DFT results

The (100) face of In2AsSb (space group Pmn21, no. 31) (6.8 Å slab) was studied in PBE+D4 (remark: doubtful: it includes the strain energy of another functional's geometry), where its surface energy equals 0.59 J/m².